Calculated properties

compound  symmetry  case  method  longest distance from Sb to its first shell of neighbours [Å]  strain normal to the (001) plane [%]
TaSbO5  P2/m  +2.4% biaxial strain in the (001) plane  PBEsol  2.095  -1.156